Si(100)-(2×1), with one Cl on each dimer atom, etch step (*Si)2(*SiCl)CCl + HCl(g) → (*Si)(*SiCl)CHCl + *SiCl (HCl breaking the C-Si back bond; C in place of the reacting Si atom), 1.18 nm² cell by r2SCAN+rVV10 → change in the slab's outward dipole per simulation cell on going from the unreacted surface to the saddle point -0.03 e Å, q$_{Hirshfeld}$(reacting Si, TS) 0.11 e, q$_{Hirshfeld}$(reacting C, TS) -0.15 e, q$_{Hirshfeld}$(reacting Cl, TS) -0.11 e, q$_{Hirshfeld}$(reacting H, TS) 0.01 e, change in surface-normal dipole per cell with products adsorbed vs. the pre-reaction surface (outward positive) -0.03 e Å